monoclinic YZnGaO4 (P2/m) by r2SCAN meta-GGA => volume 12 Å^3/atom
CrAgAl2 (Pmm2) by r2SCAN meta-GGA => maximum magnetic moment on an individual atom 3.28 μ_B, J_s 0.01 T, modulus of the electron spin polarization P(E_F) 5 %, energy of the lowest non-ferromagnetic order relative to the ferromagnetic state -180 meV per magnetic atom